Simulation summary

a-In–Ga–Zn–O with cation ratio In:Ga:Zn = 3:1:2, Zn atom (bonded to 4 O; 3.67 Å from the defect) at interstitial H (charge -1; as a hydroxyl; nearest metals Zn at 2.4 Å, Zn at 2.4 Å, Zn at 2.5 Å, In at 2.8 Å and In at 2.9 Å) | r²SCAN (remark: not checked against measurements; a learned potential made the glass; metals trap two of the electrons, and in HSE06 such forms are almost never as stable as charge +1; without the cell's charged background, about 0.2 eV higher per unit of positive charge; with the core hole its sign may differ) | initial-state Zn 1s binding-energy shift (relative to its element's mean in the defect-free film) -0.41 eV | initial-state Zn 1s binding-energy shift (relative to the same atom without the defect) 0.02 eV
O diffusion in fcc Al along the Σ3 (112) symmetric tilt grain boundary with tilt axis [1$\bar{1}$0] | GGA-PBEsol (remark: the same calculation in r2SCAN missed its lab check) | segregation energy from its most stable site in bulk Al (negative if bound) -0.09 eV
hydrogen interstitial (H_i) in a-In-Ga-Zn-O with In:Ga:Zn = 3:1:1, mean over O sites bonded to 2 In + 2 Ga | r²SCAN (remark: a learned potential made the glass; not checked against measurements) | energy relative to the average O site (charge +1) 0.32 eV
2H-WS$_{2}$ (P63/mmc) with a substitutional As_S density of 5.7×10²⁰ cm⁻³ (1.56% of the S sublattice), bulk layered crystal, periodic array of neutral dopants, at the undoped r2SCAN+rVV10 lattice, no spin-orbit coupling | r²SCAN on r²SCAN+rVV10 geometries (remark: not checked against measurements) | number of free holes per dopant 1
W(110) with 3.5 Cl per nm² on its terrace, etch step *WCl3 + *Cl → WCl4(g) (the W is an adatom, and takes Cl from the terrace), 1.13 nm² cell | r²SCAN+rVV10 | Bader charge of the reacting Cl atom at the transition state -0.62 e
O vacancy near the interface of La-doped HfO2/SiO2 on Si(001), 1.8 Å into the amorphous HfO2 from interface 2, the first interface of SiO2 with HfO2, total charge +1, reaction: H in the O vacancy → the vacancy + H on a nearby anion | HSE06 + transition-state theory with a kT/h prefactor (remark: one path at one site in one model; not checked against measurements) | log10 of the zero-point-corrected forward rate per second (at 125 °C) -26.9 | log10 of the zero-point-corrected forward rate per second (at 400 °C) -10.4
amorphous SiO2 with 4.1 OH per nm², reaction [C7H18NO2Si]* + Ru(tmm)(CO)3 → [C7H18NO2Si]Ru(tmm)(CO)2* + CO (Ru(tmm)(CO)3 = tricarbonyl(trimethylenemethane)ruthenium) at a full inhibitor layer of (3-aminopropyl)triethoxysilane (bound by APTES + H* → SiC7H18NO2* + C2H6O; 1.4 per nm²), less one molecule per cell,, 1.45 nm² cell | r²SCAN+rVV10 (remark: not checked against measurements; an unconfirmed saddle; one patch of a glass that a learned potential made; the slab has a lower form) | transition-state energy (relative to the separated reactants) 1.54 eV | activation barrier (from the adsorbed state) 2.33 eV
Ru(PF$_{3}$)(a) → Ru(a) + PF$_{3}$(a) step on the Ru(0001) slab with a pre-existing O adlayer of 9.8 atoms per nm², 1.02 nm² cell | harmonic transition-state theory on r²SCAN+rVV10//rev-vdW-DF2 (remark: the same calculation in rev-vdW-DF2 missed its lab check on clean surfaces' barriers; the barrier may be too high, as the path starts above the reactants' lowest state; the saddle has no imaginary mode on a rigid slab) | log10 of the forward rate constant in s⁻¹ (200 °C) 2.1 | log10 of the forward rate constant in s⁻¹ (300 °C) 3.8 | log10 of the forward rate constant in s⁻¹ (400 °C) 5.1